BEEF-vdW gives BaCd2C3N6 in C2/m an energy relative to the composition-weighted average of CdCN$_2$ and BaCN$_2$ in their R-3m forms of 12.21 meV/atom.